First-principles data

When substitutional Sb on the Y site in cubic O3Y2 (on the Y site with 6 O neighbours at a mean 2.28 Å, net spin 1 μB at charge -1 and 0 μB at charge -2) is calculated with HSE06 (remark: one charge is never the lowest (negative U); such barriers missed their lab check, and real ones can be far lower), the Eb,n (classical, CC diagram, q = -1 before capture) is 0.01 eV and the Marcus barrier height for electron trapping at the defect with charge -1 is 0.02 eV.

We ran PBE0-D3(BJ)//ωB97X-D3(BJ) on the post-reaction complex of the ligand exchange WF6 + In(CH3)3 → W(CH3)F5 + In(CH3)2F in the gas phase (singlet) (remark: not checked against measurements) and found that its ΔH(298 K) relative to separated reactants is -72.3 kJ mol⁻¹.